First-principles data

reaction Ru(Me-amd)2(CO)2* → Ru(Me-amd)(CO)2* + Me-amd* on Al-terminated RuAl(100) precovered with 13.6 H per nm², 1.61 nm² cell, Me-amd: N,N'-dimethylacetamidinate | optB88-vdW//rev-vdW-DF2 (remark: the same calculation in rev-vdW-DF2 missed its lab check on clean surfaces' barriers; the barrier may be far too high, as the path may not begin at the reactant's lowest pose; DFT didn't follow the whole path) | activation barrier from the adsorbed reactant 1.17 eV
the reaction NiCp(NO)* → Ni(cyclo[CCHCHCHCH])(NO)* + H* on Si-terminated NiSi2(111) precovered with 7.8 Cl per nm², 1.15 nm² cell | optB88-vdW//rev-vdW-DF2 (remark: the same calculation in rev-vdW-DF2 missed its lab check on clean surfaces' barriers; an adsorbed state may be short-lived; the surface itself rearranges; the layer rearranges into a higher form than its reference, and a lower one may exist) | activation barrier from the adsorbed reactant 2.35 eV
amorphous In-Ga-Zn oxide (In:Ga:Zn = 1:1:2), O atom (of a hydroxyl; neighbours Zn at 2.04 Å (which has 4 O), Zn at 2.07 Å (4 O), In at 2.36 Å (5 O); H at 0.966 Å; 0.97 Å from the defect) at an O vacancy holding two H (charge +2; as one H on metal and a hydroxyl; the missing O was bonded to 1 In, 1 Ga and 2 Zn; nearest metals Zn at 2.0 Å, Zn at 2.0 Å, In at 2.2 Å, Ga at 2.4 Å and Zn at 3.4 Å) | r2SCAN ΔSCF (remark: a learned potential made the glass; without the cell's charged background, about 0.2 eV higher per unit of positive charge) | core-level O 1s binding-energy shift (relative to its element's mean in the defect-free film) 1.91 eV
zinc-blende cadmium(II) telluride [F4̄3m], Ru on the Cd site | r2SCAN+rVV10 | Bader charge of the Ru atom (defect charge +2) 0.16 e | Bader charge of the Ru atom (defect charge +1) 0.18 e | Bader charge of the Ru atom (defect charge 0) 0.17 e | Bader charge of the Ru atom (defect charge -1) 0.14 e
conversion of HCl + Sn(OH)₃(OSnF₂(OH)) to SnF₂Cl(OH) + Sn(OH)₄ in water, undissociated solutes at 1 mol L⁻¹ in pure water, no explicit solvent molecules | r2SCAN-D4/SMD//B3LYP-D4 (remark: checked against only a few measurements) | Gibbs energy of reaction at 25 °C -58.5 kJ/mol
otherwise clean (110)-oriented GaAs surface, reaction In(CH3)2* → InCH3* + CH3* (decomposition of an adsorbed fragment; the group's CH3 moves to a surface Ga atom that is three or more bonds from its site, and its In atom bonds to a surface As atom that is two bonds from its site) at two bonded surface atoms (Ga-CH3 and As-In(CH3)2), A = 1.35 nm² per surface cell | ωB97M-V//r2SCAN+rVV10 (remark: not checked against measurements; the surface rearranged as it relaxed) | reaction energy (to the product, at the best site found) 0.13 eV
H₂ adsorbed on the Si-terminated TaSi₂(101̄2) surface pre-covered by 5.2 Cl nm⁻², in-plane cell area 1.53 nm² | r2SCAN+rVV10//rev-vdW-DF2 (remark: the same calculation in rev-vdW-DF2 missed its lab check on clean surfaces) | adsorption energy (negative if bound) -0.05 eV | change in adsorption energy from the clean surface (positive if weaker) 0.00 eV
Hf(NMe2)4 adsorbed on hydroxylated monoclinic ZrO2(-111), with 2.3 terminal OH, 2.3 bridging OH and 2.3 H2O per nm², associative (non-dissociative) adsorption at 0.75 nm⁻² | r2SCAN+rVV10 (remark: partly dissociated, with a bond stretched by over 18%; at best metastable, as a reacted form is lower in r2SCAN+rVV10; a bond of the surface opens) | shortest bond from adsorbate N to surface Zr 2.37 Å | shortest bond from adsorbate Hf to surface O 2.16 Å | largest change in Hf-N bond length on adsorption 0.505 Å | largest change in C-N bond length on adsorption 0.034 Å | largest change in C-H bond length on adsorption -0.016 Å